Calculated properties

According to DD-RSH-CAM, the point defect Au(i) in ordered GeSe0.25S0.75 [P-1] (ordered alloy) has an Au–S nearest-neighbour bond length for charge +1 of 2.35 Å and an Au–Ge nearest-neighbour bond length for charge -1 of 2.42 Å.

At the r²SCAN-D4/SMD//B3LYP-D4 level, Si-N bond cleavage in Si(NH2)3-N(SiH3)2 (silicon nitride cluster model) by H2O2 in water, O-O bond of H2O2 retained (3 added explicit waters, c(etchant) = 1 mol/L, along the associative path) (remark: this method missed its lab check; the change with temperature is unreliable; probably overstates the barrier, as another protonated group would leave first; rough, as its top isn't a saddle; ωB97M-V's Si-N barriers are far below those from measured etch rates) shows a log10 k (Eyring, per bond, k in s⁻¹, 80 °C, 1 M etchant) of 1.7.

According to HSE06 on r²SCAN geometries, an O atom (of a hydroxyl; neighbours Ga at 1.96 Å (which has 4 O), Ga at 2.23 Å (5 O), In at 2.38 Å (6 O); H at 0.970 Å; 0.97 Å from the defect) at an O vacancy holding two H (charge +2; as one H on metal and a hydroxyl; the missing O was bonded to 3 Ga; nearest metals Ga at 1.8 Å, Ga at 2.3 Å, Ga at 2.7 Å, Ga at 3.0 Å and Ga at 3.0 Å) in a-InGaO (In:Ga = 1:2) (remark: such values missed their lab check; a learned potential made the glass; the sign means little, as η is near 1) has a ¹⁷O quadrupole coupling C_Q (eQV_zz/h) of -6.31 MHz and a quadrupolar asymmetry parameter ηQ of 0.91.

At the r²SCAN+rVV10 level, a short-circuited Re(0001)/HfO2(111)/Re(0001) capacitor with a polar Pca2_1 film (abrupt-interface single-domain slab with 6 cation planes, film lattice imposed in plane on hcp Re, zero of polarization at cubic fluorite) (remark: the same calculation in HSE06 missed its lab check) shows an electron barrier Φe at the interface with negative bound polarization charge of 1.92 eV, an electron barrier height for polarization directed toward the interface of 2.11 eV, a Φp (P pointing away from the interface) of 3.02 eV and a hole barrier height for polarization directed toward the interface of 2.83 eV.

According to r²SCAN on r²SCAN+rVV10 geometries, a C atom (in C2H2; bonded to H and C, and to Si of the surface; one of 2 alike) of reacted C2H2 (inserted into a surface Si-Si bond) on Si(100)-(2×1):H,OH with one of each on every dimer and all OH along the same edge of the row (areal coverage of 0.85 per square nanometer) (remark: the surface is metastable, as it has a lower form; other products may be lower; less sure, as electrons probably drifted into a level that the hole pulls down) has a final-state partial charge on C from Bader analysis, including the charge of the core hole of -1.47 e and an extra electrons in the adsorbate's Bader volumes with the core hole relative to the ground state (overestimate of charge transfer) of 0.53.

At the harmonic transition-state theory on r²SCAN+rVV10//rev-vdW-DF2 level, MoCl4(a) → MoCl3(a) + Cl(a) on the Mo(321) surface with a preadsorbed chlorine density of 7.2 atoms/nm² (surface cell area 1.11 nm²) (remark: the same calculation in rev-vdW-DF2 missed its lab check on clean surfaces' barriers; the layer rearranges into a higher form than its reference, and a lower one may exist; an adsorbed state may be short-lived; it may split as it lands; the saddle has no imaginary mode on a rigid slab; the saddle is mainly another motion than the bond's breaking; may be too fast, as any rise to the separated fragments isn't counted) shows a log10 kf(200 °C) in s⁻¹ of 12.0, a log10 kf(300 °C) in s⁻¹ of 12.1 and a log10 kf(400 °C) in s⁻¹ of 12.1.

At the r²SCAN level, interstitial H paired with interstitial O in rhodium (Rh) [Fm-3m] (pair at 2.20 Å in a cell of 108 lattice sites, no bridging host atoms, 3 Rh in the first shell of H, 4 in that of O) (remark: not checked against measurements) shows an Eb (positive if bound) of -0.087 eV.

At the r²SCAN+rVV10 level, a free-standing (110) film of 12 cation layers cut from anatase (I41/amd) TiO2 (with 1 HF taken up on each face per 25 Å² cell) (remark: not checked against measurements) shows an average bond distance of surface fluorine coordinated by 1 cation of 1.76 Å, an average atoms-in-molecules (AIM) charge per surface F atom bonded to 1 cation of -0.61 e, a mean d(M–O_2c) at the surface of 1.85 Å, a mean net Bader charge of surface O coordinated to 2 metal atoms of -1.10 e, a mean d(M–O_3c) at the surface of 1.95 Å and a mean net Bader charge of surface O coordinated to 3 metal atoms of -1.18 e.

At the r²SCAN ΔSCF level, Se on P's site next to a vacancy of In in zinc-blende InP [F-43m] (charge -2, atom: P with 3 In at 2.52 to 2.53 Å, 2.2 Å from the defect) (remark: such values missed their lab check, which had only other elements; one k-point can split like atoms by about 0.3 eV) shows a binding-energy shift of the P 2p photoemission peak from its position in the defect-free material of -1.03 eV, an initial-state P 2p binding-energy shift with respect to the pristine crystal of -0.99 eV and a ΔEB(P 2p) due to final-state effects (vs. the pristine host) of -0.04 eV.

At the DD-RSH-CAM level, the point defect Ag(i) in rhombohedral antimony telluride [R-3m] shows an Ag–Te nearest-neighbour bond length for charge +1 of 2.95 Å.

According to BEEF-vdW on rev-vdW-DF2 geometries, an ordered monolayer of the phosphonic acid C6H7O3P (R-PO(OH)2 → RPO3* + H2, R = phenyl) on bare Ni(111) substrate (areal density 4.81 nm⁻², 2-molecule supercell) (remark: not checked against measurements) has a per-molecule reaction energy ΔEr (from the uncoated surface and gaseous reactant, ΔEr < 0 favorable) of -0.49 eV and a φ (uncoated substrate) of 5.28 eV.

At the r²SCAN on HSE06 geometries level, a F(O)-In(Hf) pair in monoclinic hafnium oxide [P21/c] (charge +1, spin 1/2, on the O site with 3 Hf at a mean 2.08 Å, about C1 symmetry, nucleus: O with 3 Hf at 2.04 to 2.16 Å, 2.69 Å from the atom with the most spin) shows a ¹⁷O quadrupole coupling constant of -1.90 MHz and an atomic spin population (Voronoi partitioning) of 0.108 electrons.

At the HSE06-D3(BJ)//r²SCAN+rVV10 level, the reaction O-H* + In(acac)3 → O-In(acac)2* + Hacac (first ligand exchange) on hydroxylated wurtzite ZnO(0001), OH_br density = 5.6 nm⁻² (br = bridging) (1.08 nm² surface cell) (remark: r2SCAN+rVV10 missed its lab check on barriers; a higher saddle may lie on the way; crowded by its periodic images; the polar slab has an unscreened field) shows an activation energy from the adsorbed state of 1.09 eV, a transition state energy with respect to the isolated reactants of -1.88 eV and a barrier for the back reaction of the adsorbed products of 0.09 eV.

At the r²SCAN level, SnCu3 [Pmmn] (D0a, b < c < a, (010)[001] shear, other stress components relaxed) (remark: not checked against measurements) shows an engineering shear strain γm corresponding to the stress maximum of 12.2 %.

According to r²SCAN with a full core hole, an O atom (neighbours In at 2.09 Å (which has 3 O), In at 2.20 Å (5 O), In at 2.30 Å (6 O); 3.23 Å from the defect) at an O vacancy (charge 0; the missing O was bonded to 3 In and 1 Ga; nearest metals In at 1.5 Å, In at 2.1 Å, In at 2.4 Å, Ga at 2.8 Å and In at 3.7 Å) in non-crystalline InGaZnO4 formed by cooling at 270 kelvin per picosecond (remark: such values missed their lab check; a learned potential made the glass) has an O K-edge XAS onset shift vs. the same atom in the defect-free structure of -0.40 eV and a defect-induced shift of the same atom's O K-edge absorption centroid of -0.38 eV.

At the binary-encounter-Bethe (BEB) theory on G0W0 levels//ωB97X-D3(BJ) level, gaseous PH2(SiMe3) (name: (trimethylsilyl)phosphine) (remark: not checked against measurements) shows a total cross section for ionization by electron impact at 10 eV of 0.152 Å², a total cross section for ionization by electron impact at 12 eV of 0.908 Å², a total cross section for ionization by electron impact at 15 eV of 2.96 Å², a total cross section for ionization by electron impact at 20 eV of 7.45 Å², a total cross section for ionization by electron impact at 30 eV of 13.4 Å² and a total cross section for ionization by electron impact at 50 eV of 17.5 Å².

According to LAK on r²SCAN geometries, an O atom (bonded to 1 In and 2 Ga; 2.63 Å from the defect) at interstitial H (charge -1; as a hydroxyl; nearest metals Zn at 2.3 Å, Zn at 2.5 Å, Ga at 2.6 Å, Ga at 2.6 Å and Zn at 2.7 Å) in amorphous mixed oxide of indium, gallium and zinc in the atomic proportions 1:3:6 (remark: such values missed their lab check; a learned potential made the glass; it may ionize in a larger cell; metals trap two of the electrons, and in HSE06 such forms are almost never as stable as charge +1) has a ¹⁷O quadrupole coupling C_Q (eQV_zz/h) of 4.78 MHz.

According to LAK on r²SCAN geometries, an In atom (bonded to 5 O; 3.96 Å from the defect) at an O vacancy (charge 0; the missing O was bonded to 3 In and 1 Zn; nearest metals In at 2.1 Å, Zn at 2.1 Å, In at 2.1 Å, In at 2.4 Å and In at 3.8 Å) in amorphous In-Zn oxide (In:Zn = 5:1) (remark: such values missed their lab check, which had only other elements; a learned potential made the glass; it may ionize in a larger cell) has a QCC C_Q for In-115 of -202 MHz.

According to r²SCAN with semicore states, a Ga atom (bonded to 5 O at 1.81 to 2.11 Å) in amorphous Ga-Zn oxide (Ga:Zn = 5:1) (defect-free, quenched sample 8) (remark: such values missed their lab check; a learned potential made the glass) has a ⁷¹Ga NMR quadrupolar coupling parameter C_Q of -21.8 MHz.

According to r²SCAN, a Zn atom (bonded to 4 O; 3.94 Å from the defect) at interstitial H (charge -1; as a hydroxyl; nearest metals Zn at 2.7 Å, In at 2.7 Å, Zn at 2.8 Å, Zn at 3.1 Å and Zn at 3.1 Å) in amorphous In-Zn oxide (In:Zn = 1:2) (remark: such values missed their lab check; a learned potential made the glass; it may ionize in a larger cell; metals trap two of the electrons, and in HSE06 such forms are almost never as stable as charge +1; includes a lasting rearrangement of the glass) has a zinc-67 quadrupolar coupling C_Q of -13.1 MHz and a quadrupolar asymmetry parameter ηQ of 0.20.

At the r²SCAN+rVV10 level, a single Al adatom on Cu(100) under 3% of biaxial compression (remark: this method missed its lab check on metal adatoms) shows an E_ads (vs. isolated atom, negative = bound) of -3.669 eV.

According to r²SCAN, F on O's site next to a vacancy of O in alpha-quartz SiO2 [P3221] (net spin 0 μB at charge +3 and 1 μB at charge +2, in a metastable form at charge +3) (remark: one charge is never the lowest (negative U); the pair isn't bound at some charges; an unsure charge correction; the carrier changes its orbital on the way; one vibration describes it poorly; such barriers missed their lab check, and real ones can be far lower) has a classical hole capture barrier at charge +2 from the configuration coordinate diagram of 0.70 eV.

According to BEEF-vdW on rescaled rev-vdW-DF2 geometries, diffusion of subsurface H toward the Al-terminated Al3Ti(110) surface (H areal density 1.4 nm⁻², from the energetically preferred site 2.15–5 Å below the surface to that in the top 2.15 Å) (remark: not checked against measurements) has an overall energy barrier without zero-point correction of 0.21 eV.

At the r²SCAN with HSE06 band edges level, the point defect Mo(i) in ordered Mg0.125Zn0.875Se [F-43m] (ordered alloy) (remark: a lower state may be missing; less sure for a partly filled d or f shell; an unsure finite-size correction; the host's gap may be too narrow) shows a (3+/2+) charge transition level above the VBM of 0.74 eV and a (3+/2+) charge transition level below the CBM of 1.76 eV.

At the rev-vdW-DF2 level, the reaction Zr(N(CH3)2)3(Cp)* → Zr(N(CH3)2)2(Cp)* + N(CH3)2* on Al-terminated D023-ZrAl3(110) (remark: this method missed its lab check) shows an activation barrier relative to the adsorbed reactant of 0.16 eV and a transition-state energy relative to the gas-phase reactant of -1.47 eV.

At the ωB97X-D3(BJ) level, the transition state of the gas-phase protolysis WH2Cp2 + (CH3)3CNH2 → WH((CH3)3CNH)Cp2 + H2 (on the singlet potential energy surface) shows an incipient H–H bond length of 1.55 Å and a H-H Mayer bond order (forming bond) of 0.27.

According to rev-vdW-DF2, a single Ga-for-Si substitution in the terminating Si plane of ZrSi2(021) (axes labelled so that c < a < b) (remark: this method missed its lab check on pure metals) has a ΔE_sub (Ga from GaH3(g) − 3/2 H2(g), Si to Si(s)) of -1.39 eV and a segregation energy relative to the equivalent site 5.6 Å below the surface (negative if this site is favored) of -0.16 eV.

At the r²SCAN level, argon hopping between interstitial positions in iridium monosilicide (IrSi) [Pnma] (Ar kick-out mechanism on the Si sublattice, rate-limiting saddle for [010] diffusion, 3 Ir and 4 Si around Ar, host Si relaxed off-site) shows a minimum Ar-Ir distance of 2.38 Å, a minimum Ar-Si distance of 2.52 Å and a distance from Ar to the nearest ideal Si lattice site (vacant) of 1.09 Å.

At the PBEsol on HSE06 geometries level, silicon-site vanadium in 3C-silicon carbide [F-43m] (3C polytype, charge 0, spin 1/2, about D2d symmetry, nucleus: V with 4 C at 1.96 Å, part of the defect and with the most spin) (remark: transition-metal guests' couplings missed their lab check; not a gapped ground state in this method; the orbital term is left out, and may be large) shows an A_iso(⁵¹V) of -39.1 MHz and a vanadium-51 axial hyperfine parameter b (with A∥ = a + 2b) of -59.0 MHz.

According to rev-vdW-DF2 on r²SCAN+rVV10 geometries, the reaction Ge-S + HBr → Ge-Br + H-S of one molecule with one Ge-S bond in amorphous GeS2 (at one 2.35 Å bond picked for a low transition state, with the attacked Ge bonded to 2 S, and the leaving S to 2 Ge at an angle of 83° to the bond) (remark: not checked against measurements; a learned potential made the glass) has an energy of the pre-reaction complex relative to the gas-phase molecule and the bare glass of -0.19 eV.

At the r²SCAN level, the point defect Ba(Al) in luzonite-type Ga0.75Al0.25As (ordered alloy) shows a number of unpaired electrons in the +1 charge state of 0.0, a number of unpaired electrons in the 0 charge state of 1, a number of unpaired electrons in the -1 charge state of 0.0 and a local magnetic moment on the Ba atom in charge state 0, within its PAW sphere of 0.04 μ_B.

According to LAK on r²SCAN geometries, a Ga atom (bonded to 4 O at 1.83 to 1.94 Å) in a-GaZnO (Ga:Zn = 2:1) (defect-free, melt-quenched sample 3) (remark: such values missed their lab check; a learned potential made the glass) has a ⁷¹Ga NMR quadrupolar coupling parameter C_Q of 20.9 MHz.